Calculated properties

aqueous half-reaction [WO(OH)2(H2O)3]²⁺ + H⁺ + e⁻ ⇌ [WO(OH)(H2O)4]²⁺
functional: ωB97M-V/C-PCM//B3LYP-D4 with no outer waters
remark: the same calculation in ωB97M-V/SMD missed its lab check
E° vs SHE: 0.20 V